{"formula": "SiHF₃ on the (211) surface of iridium", "xc": "rev-vdW-DF2", "remark": "this method missed its lab check", "adsorption energy, with more negative values meaning stronger binding [eV]": -0.26, "formation energy (gas-phase references: HF, SiH₄, H₂) [eV]": -4.17}
{"formula": "a-Ta₂O₅ with chemisorbed Ru(CO)₃(tmm·H) (OH: 4.7 nm⁻², bound through O, formed from Ru(tmm)(CO)₃ + O-H*)", "case": "reaction Ru(CO)3(tmm·H)* + H2 → Ru(CO)2(tmm·H)(H2)* + CO, slab cell with a surface area of 1.27 nm²", "xc": "rev-vdW-DF2//r2SCAN+rVV10", "remark": "not checked against measurements; one patch of a glass that a learned potential made; the slab has a lower form", "energy change of reaction from isolated reactants to adsorbed products [eV]": 0.78, "reaction energy including product desorption, relative to the separated reactants [eV]": 1.05, "by-product desorption energy [eV]": 0.26}
{"formula": "amorphous In-Ga-Zn-O (In:Ga:Zn = 1:3:2)", "case": "In atom (with a share of the trapped electrons; neighbours O at 2.06, 2.17, 2.24 and 2.43 Å; nearest metal Ga at 2.57 Å; 4.96 Å from the defect) at an O vacancy holding one H (charge -1; as H on metal; the missing O was bonded to 2 Ga and 1 Zn; nearest metals Zn at 1.9 Å, Ga at 2.0 Å, Ga at 2.7 Å, Ga at 3.2 Å and In at 3.4 Å)", "xc": "r²SCAN", "remark": "such values missed their lab check, which had only other elements; a learned potential made the glass; metals trap two of the electrons, and in HSE06 such forms are almost never as stable as charge +1", "¹¹⁵In NMR quadrupolar coupling parameter C_Q [MHz]": 522, "EFG tensor asymmetry": 0.73}
{"formula": "methylated amorphous SiO2 (a model of SiOCH), with 2.8 Si-CH3 and 1.4 OH per nm²", "case": "reaction O-H* + IMe → O* and (IMe·H)* (IMe = 1,3-dimethylimidazol-2-ylidene), 1.45 nm² cell", "xc": "HSE06-D3(BJ)//r2SCAN+rVV10", "remark": "not checked against measurements; one patch of a glass that a learned potential made; the slab may have a lower form", "energy change of reaction from isolated reactants to adsorbed products [eV]": -1.42}
{"formula": "amorphous-phase InGaZnO₄", "case": "O atom (bonded to 3 In and 1 Zn; 3.02 Å from the defect) at interstitial H (charge +1; as a hydroxyl; nearest metals Zn at 2.3 Å, Ga at 2.4 Å, Zn at 2.8 Å, In at 3.0 Å and Ga at 3.1 Å)", "xc": "r²SCAN", "remark": "not checked against measurements; a learned potential made the glass; the structure isn't a minimum in HSE06; includes a lasting rearrangement of the glass; without the cell's charged background, about 0.2 eV higher per unit of positive charge; with the core hole its sign may differ", "O 1s BE shift (initial state only) vs. mean O BE of the defect-free film [eV]": -0.03, "initial-state oxygen 1s core-electron binding energy minus that of the same atom without the defect [eV]": 0.09}
{"formula": "Mo(110), with half a layer of O in threefold hollows (2×1)", "case": "surface Mo atom (bonded to O and 10 Mo, and to O and C of the adsorbate; 1.2 Å below the adsorbate-free surface's top heavy atom; one of 2 alike) beside intact adsorbed tricarbonyl(1,3-cyclohexadiene)ruthenium, coverage 0.89 per nm²", "xc": "r2SCAN ΔSCF on r2SCAN+rVV10 geometries", "remark": "its lab check passed, but had no case like this; at best metastable, as a reacted form is lower", "binding energy Eb of the molybdenum 3d5/2 level with respect to the Fermi energy after calibration to one experimental line [eV]": 228.18, "molybdenum 3d5/2 core-electron binding energy shift (ΔCEBE) from the same level in the substrate [eV]": 0.29, "initial-state contribution to the Mo 3d5/2 core-level shift relative to the substrate peak [eV]": 0.37, "screening component of the substrate-referenced molybdenum 3d5/2 binding-energy shift [eV]": -0.08}
{"formula": "CH₃O adlayer on Si-terminated TaSi₂(101̄2)", "case": "lateral cell area: 1.53 nm²", "xc": "optB88-vdW//rev-vdW-DF2", "remark": "not checked against measurements; the surface itself rearranges; lies above a mixture of thinner and denser layers in rev-vdW-DF2", "ΔEf per adsorbate at θ = 7.9 nm⁻² (ref. CH₄(g), H₂O(g), H₂(g)) [eV]": 0.04}
{"formula": "180°-twisted (antiparallel) HfS₂ bilayer whose stacking slides from AbC AcB to AbC BaC", "case": "εxx = εyy = -2%, atomic planes listed from the bottom, A/B/C for anions and a/b/c for cations", "xc": "LDA", "remark": "not checked against measurements", "shear domain-wall energy per unit length in the FK model [eV/nm]": 0.650, "tensile domain-wall energy per unit length in the FK model [eV/nm]": 1.033, "tensile domain-wall width w from the Frenkel-Kontorova (FK) model [nm]": 8.00}
{"formula": "Zn monomer on bare AlN(101̄0)", "case": "without surface reaction", "xc": "r2SCAN+rVV10", "remark": "this method missed its lab check", "binding energy relative to the free atom (positive = bound) [eV]": 1.08}
{"formula": "amorphous In-Ga-Zn-O (In:Ga:Zn = 3:1:1)", "case": "O atom (bonded to 3 In and 1 Zn; 3.45 Å from the defect) at an O vacancy holding two H (charge +2; as one H on metal and a hydroxyl; the missing O was bonded to 2 In and 2 Zn; nearest metals In at 2.0 Å, Zn at 2.2 Å, In at 2.4 Å, Zn at 2.7 Å and Zn at 3.1 Å)", "xc": "HSE06 on r2SCAN geometries", "remark": "such values missed their lab check; a learned potential made the glass", "oxygen-17 quadrupolar coupling C_Q [MHz]": 1.82}
{"formula": "non-crystalline Al₂O₃ with 7.2 surface OH groups per square nanometer", "case": "reaction O-H* + B2H6 → O-B2H5* + H2, 1.11 nm² supercell, gas pressure 10 Pa", "xc": "transition-state theory on optB88-vdW//r2SCAN+rVV10", "remark": "r2SCAN+rVV10 missed its lab check on sticking probabilities; a higher saddle may lie on the way; includes a surface proton's move; one patch of a glass that a learned potential made; other bonds change too; the slab has a lower form", "Ea(from adsorbed state, 250 °C) in the Arrhenius rate law [eV]": 0.61, "log k (base 10, k in s⁻¹) for the surface reaction from the adsorbed state at 250 °C": 5.9}
{"formula": "amorphous In-Ga-Zn-O (In:Ga:Zn = 4:1:1)", "case": "O atom (bonded to 3 In and 1 Zn at 1.96 to 2.22 Å), melt-quench model no. 2, without defects", "xc": "LAK on r2SCAN geometries", "remark": "such values missed their lab check; a learned potential made the glass", "oxygen-17 quadrupolar coupling C_Q [MHz]": 1.66}
{"formula": "rhombohedral Mo₆SbS₈", "sg": "R3̄", "case": "r2SCAN lattice parameters and atomic positions", "xc": "LAK + Boltzmann transport with a constant mean free path", "remark": "not checked against measurements", "orbital contribution to the transverse MR ratio (3-axis avg., B·λ = 100 T·nm) [%]": 1.7, "orbital contribution to the transverse MR ratio (3-axis avg., B·λ = 1000 T·nm) [%]": 43, "longitudinal Lorentz-force magnetoresistance Δρ/ρ0 (three-axis mean, B × mean free path = 100 T nm) [%]": 0.92, "longitudinal Lorentz-force magnetoresistance Δρ/ρ0 (three-axis mean, B × mean free path = 1000 T nm) [%]": 23}
{"formula": "layered hexagonal AlN (constrained planar) with 16.7% of the cations replaced by Sc in complete columns along the c axis", "case": "Al₄₀Sc₈N₄₈ periodic cell, no epitaxial constraint, relaxed lattice", "xc": "PBEsol", "unit-cell parameter a [angstrom]": 3.359, "unit-cell edge c [angstrom]": 4.239}
{"formula": "reaction CoCp(CO)2* → Co(CO)2* + (Cp)* on Co/Si-terminated CoSi2(110)", "xc": "RPBE//rev-vdW-DF2", "remark": "it probably has a faster way to split", "forward activation barrier from the adsorbed reactant [eV]": 0.21, "saddle-point energy with respect to the gaseous reactant [eV]": -0.08}
{"formula": "gas-phase ligand-exchange reaction RuCl₄ + BH₃ → RuHCl₃ + BH₂Cl", "xc": "r2SCAN-D4//ωB97X-D3(BJ)", "remark": "not checked against measurements; a ground state's spin is unsure", "enthalpy change of the reaction at 298 K [kJ/mol]": -72.9}
{"formula": "gas-phase reaction Mo(OtBu)4 → Mo(OH)(OtBu)3 + Me2C=CH2", "xc": "PBE0-D3(BJ)//ωB97M-V", "remark": "not checked against measurements; the functionals disagree widely; a ground state's spin is unsure; the products need a change of spin", "Δ‡H at 298 K (one step) [kJ/mol]": 209.6}
{"formula": "CH2CNC adsorbed on Ru(10-15)", "xc": "rev-vdW-DF2", "q_Bader(ads) [e]": -0.91, "ΔΦ upon adsorption (1 adsorbate per 1.35 nm²) [eV]": 0.03, "highest harmonic wavenumber of the adsorbate [1/cm]": 3120}
{"formula": "the gas-phase reaction TaEtF4 → TaHF4 + C2H4", "xc": "PBE0-D3(BJ)", "remark": "not checked against measurements", "reaction enthalpy ΔHr at T = 298 K [kJ/mol]": 153.1, "reaction entropy at a temperature of 298 K and a pressure of 1 bar [J/(mol K)]": 146}
{"formula": "an adlayer of N(CH3)2 on Al-terminated Al3Ta(110)", "case": "1.4 nm² cell", "xc": "RPBE//rev-vdW-DF2", "remark": "not checked against measurements", "ΔEf per adsorbate at θ = 5.7 nm⁻² (ref. CH₄(g), NH₃(g), H₂(g)) [eV]": 2.68}
{"formula": "cubic NiSi₂", "sg": "Fm3̄m", "case": "nitrogen atoms inserted at random interstitial positions, concentration of 12.1 per 100 host sites", "xc": "PBEsol", "remark": "not fully relaxed", "atomic RMSD from ideal lattice sites [angstrom]": 0.32, "largest principal strain against the perfect crystal at equal volume (in any cell, uncertain by up to 2 points) [%]": 2.6, "average number of Si neighbors per interstitial atom": 2.3, "average number of Ni neighbors per interstitial atom": 1.1}
{"formula": "a Si dangling bond (backed by three N) near the interface of SiO2 on Si3N4", "case": "2.0 Å into the amorphous Si3N4 from interface 1, total charge 0, reaction: Si-H → bare Si + H on a nearby anion", "xc": "RPBE", "remark": "one path at one site in one model; not checked against measurements", "activation energy of the forward reaction [eV]": 3.10}
{"formula": "gaseous C(OH)2", "case": "name: dihydroxocarbon", "xc": "binary-encounter-Bethe (BEB) theory on Hartree-Fock orbitals with an ωB97M-V threshold", "remark": "not checked against measurements", "peak electron-impact total ionization cross section (TICS) [Å²]": 5.18, "E(σ_max) for electron-impact ionization [eV]": 93}
{"formula": "product complex of the gas-phase silylation MoCp(CO)2(NO) + SiH4 → Mo(SiH3)(CO)2(NO) + CpH", "case": "spin singlet", "xc": "ωB97M-V//ωB97X-D3(BJ)", "remark": "not checked against measurements", "298 K enthalpy referenced to the isolated reactants [kJ/mol]": 116.7}
{"formula": "magnesium- and titanium-codoped wurtzite GaN, with 8.33% and 8.33% of cation sites occupied, respectively", "case": "(0001) layer biaxially strained by 0%, one Ga₄₀Mg₄Ti₄N₄₈ quasirandom cell, no configurational averaging", "xc": "HSE06 on r2SCAN+rVV10 geometries", "remark": "this method missed its lab check", "theoretical band-gap energy (counting any defect levels) [eV]": 2.98}
{"formula": "gas-phase reaction Bi(OtBu)3 + HF → BiF(OtBu)2 + tBuOH", "xc": "transition-state theory on ωB97M(2)//PBE0-D3(BJ)", "remark": "not checked against measurements; the reactants first form a complex; the barrier from the reactants' complex may be much higher", "log10 k_eff (s⁻¹) per molecule at 100 Pa co-reactant pressure and 200 °C": 5.8, "log10 k_eff (s⁻¹) per molecule at 100 Pa co-reactant pressure and 300 °C": 5.2, "log10 k_eff (s⁻¹) per molecule at 100 Pa co-reactant pressure and 400 °C": 4.7}
{"formula": "dicobalt hexacarbonyl tert-butylacetylene adsorbed on Si(111), with one H on each top Si atom", "case": "0.87 intact molecules per nm²", "xc": "r2SCAN+rVV10", "remark": "not checked against measurements", "Ead (negative values indicate attraction to the surface) [eV]": -0.65}
{"formula": "loss of H⁻ from CrH₂ on gas-phase electron attachment to leave neutral CrH", "xc": "r2SCAN-D4//ωB97X-D3(BJ)", "remark": "not checked against measurements", "thermochemical threshold at 0 K [eV]": 1.39}
{"formula": "atomic Si(ads) on the Si/Ti-terminated (001) plane of FeB-type TiSi", "case": "non-reconstructed surface, lowest-γ termination", "xc": "PBEsol + transition-state theory with r2SCAN vibrations", "remark": "the same calculation in r2SCAN missed its lab check on pure metals' adatoms; this ideal face wouldn't be stable in equilibrium", "log10 D of the defect itself, not weighted by its concentration, in cm²/s at 300 °C along [010]": -10.2}
{"formula": "clean W(110)", "case": "(cyclopentadienyl)trimethoxohafnium adsorbed on a full inhibitor layer of acetylacetone (enol) (bound by Hacac → C5H7O2* + ½ H2; 2.7 per nm²), less one molecule per cell,, 1.48 nm² supercell, gas pressure 10 Pa", "xc": "transition-state theory on r2SCAN+rVV10", "remark": "not checked against measurements; with estimated vibrations", "log10(equilibrium coverage) of the molecularly adsorbed species at 250 °C, as a fraction of sites and with reactions neglected": 0.0}
{"formula": "gas-phase reaction SiH3(NSi2H6) → SiH(NSi2H6) + H2", "case": "NSi2H6: disilylamido", "xc": "transition-state theory on CCSD(T)//PBE0-D3(BJ)", "remark": "not checked against measurements", "common logarithm of the unimolecular rate coefficient in the high-pressure limit (s⁻¹), 200 °C": -15.0, "common logarithm of the unimolecular rate coefficient in the high-pressure limit (s⁻¹), 300 °C": -9.9, "common logarithm of the unimolecular rate coefficient in the high-pressure limit (s⁻¹), 400 °C": -6.3}
{"formula": "tetragonal NbP", "sg": "I4₁md", "case": "unsupported 1.09-nm-thick nanosheet with (112) faces, made, thickness: 10 atomic layers, surfaces: nonequivalent, top termination: Nb, temperature: 300 K, current direction: [111̄]", "xc": "r²SCAN", "remark": "not checked against measurements; magnetic here, unlike the bulk, perhaps spuriously; functionals differ widely on its moments", "width-normalized ballistic conductance at ΔEF = -0.2 eV [G₀/nm]": 1.83, "width-normalized ballistic conductance at ΔEF = -0.1 eV [G₀/nm]": 2.22, "width-normalized ballistic conductance at ΔEF = +0.1 eV [G₀/nm]": 2.69, "width-normalized ballistic conductance at ΔEF = +0.2 eV [G₀/nm]": 2.58}